DFT results

formula & symmetry & functional & result \\
\hline
tetragonal Cu2SiO4 & No. 141 & constrained RPA (on PBEsol's bands without spin) & U_cRPA (frontier d bands) 3.1 eV; U/W (cRPA, frontier d bands) 2.38; energy cost of moving an electron between two ions divided by the hopping broadening of its orbitals 3.05 \\
Ba4MnFe3O12 & Im-3 & PBE & density 6.40 g/cm3; cohesive energy 5.15 eV/atom; total DOS at the Fermi energy 0.06 per eV per atom \\